Simulation summary

## SrBa2Br5Cl (Cm, #8)
DFT (PBEsol) results
bulk modulus K: 30 GPa

## Au2Ag3 intermetallic (R-3m, #166)
EAM (force field) results
G_VRH: 33.07 GPa
Hill-averaged Young's modulus: 91.01 GPa
elastic modulus C11: 187.1 GPa
elastic modulus C12: 106.0 GPa
elastic modulus C13: 84.91 GPa
elastic modulus C33: 177.1 GPa